Crystal, Symmetry, Theory, Result
NiAsO4, #109, r2SCAN+U, saturation magnetisation μ_0M_s 0.21 T
Ni(H3PO4)2(H2PO4)2, #2, r2SCAN+U+rVV10, Ni magnetic moment 1.75 Bohr magnetons
Ba2PdPt4Sb3, #115, r²SCAN, imaginary part of the dielectric constant due to interband transitions at 0.5 eV 40; imaginary part of the dielectric constant due to interband transitions at 0.75 eV 23; imaginary part of the dielectric constant due to interband transitions at 1 eV 16; imaginary part of the dielectric constant due to interband transitions at 1.25 eV 15; imaginary part of the dielectric constant due to interband transitions at 1.5 eV 17; imaginary part of the dielectric constant due to interband transitions at 2 eV 13
KCa7Si3O12F3, #159, r²SCAN, linear pressure coefficient of Eg 58.3 meV/GPa; calculated band gap volume deformation potential -5.37 eV; calculated V(∂Eg^dir/∂V) -5.81 eV; bulk modulus −V(∂P/∂V) 92.1 GPa
TeS2, #166, r2SCAN+rVV10, calculated band-gap energy 0.47 eV
Zr2AuZn2, #12, r²SCAN, density of electronic states at εF 0.75 per eV per atom
Cs2NaYSb2, #72, r2SCAN+rVV10 shifted to the HSE06 gap, index of refraction along a at a wavelength of 589 nm 2.94; RI at 589 nm (along b) 2.95; refractive index along the c axis at 589 nm 3.64
Zr3RhPt2Al3, #189, r²SCAN, number of 4d electrons per zirconium atom in filled states 2.9; normalized first moment of the occupied Zr 4d projected density of states about EF -2.63 eV; number of 4d electrons per rhodium atom in filled states 8.4; normalized first moment of the occupied Rh 4d projected density of states about EF -3.06 eV; number of 5d electrons per platinum atom in filled states 8.8; normalized first moment of the occupied Pt 5d projected density of states about EF -4.24 eV
TaPd2Zn, #123, r²SCAN, number of 5d electrons per tantalum atom in filled states 4.0; normalized first moment of the occupied Ta 5d projected density of states about EF -2.49 eV; number of 4d electrons per palladium atom in filled states 9.3; normalized first moment of the occupied Pd 4d projected density of states about EF -3.74 eV; number of 3d electrons per zinc atom in filled states 10; normalized first moment of the occupied Zn 3d projected density of states about EF -7.56 eV
Sr2Pd4Ga3Bi, #115, r²SCAN, CIE L* 86; redness (a*) -1; b* 15; C*ab 15
TlAsTeO6, P312, r²SCAN, average Bader volume of Tl 32.2 Å^3; average Bader volume of As 6.1 Å^3; average Bader volume of Te 8.9 Å^3; average Bader volume of O 14.8 Å^3
Y2Au8Ga, #71, r²SCAN, number of 4d electrons per yttrium atom in filled states 2.2; normalized first moment of the occupied Y 4d projected density of states about EF -3.22 eV; number of 5d electrons per gold atom in filled states 9.7; normalized first moment of the occupied Au 5d projected density of states about EF -4.72 eV; number of 4s electrons per gallium atom in filled states 1.4; normalized first moment of the occupied Ga 4s projected density of states about EF -7.07 eV
La2Cu3InGe4, #115, r²SCAN, magnitude of the In quadrupole coupling constant 112 MHz; In NQR frequency ν_NQR (highest line) 18.6 MHz
BaSrAu2As2, #164, r2SCAN+rVV10, N(EF) with SOC 0.03 per eV per atom
BaNiIn2, #63, r²SCAN, enthalpy of formation -0.40 eV per atom
Mg9In2Bi, #123, r²SCAN, atomic volume 22.8 A^3/atom